Formula, Space group, Functional, Shortest Zr nearest-neighbor distance [Å]
HfZrO4, P21/c, r2SCAN, 2.099